transition-state theory on RPBE with r2SCAN+rVV10's prefactor gives a S adatom on Ag(111) (remark: the same calculation in r2SCAN+rVV10 missed its lab check on barriers) an adatom hop rate per path along the easy diffusion direction at 25 °C of 2.8e+09 s⁻¹, an adatom hop rate per path along the easy diffusion direction at 100 °C of 1.2e+10 s⁻¹, an adatom hop rate per path along the easy diffusion direction at 250 °C of 6.4e+10 s⁻¹ and an adatom hop rate per path along the easy diffusion direction at 400 °C of 1.6e+11 s⁻¹.